Calculated properties

1. BiHfCl, two-dimensional structure, +2% biaxial strain in its plane: PBE (remark: doubtful) work function 3.78 eV
2. SnTiSe4, two-dimensional structure: PBE work function 5.81 eV
3. ZnIn2O4, sheet: HSE06+D3(BJ) (remark: doubtful: this k-mesh is coarse for a metal) work function 6.84 eV
4. NbTeSe, two-dimensional structure: HSE06 (remark: doubtful: this k-mesh is coarse for a metal) work function 5.35 eV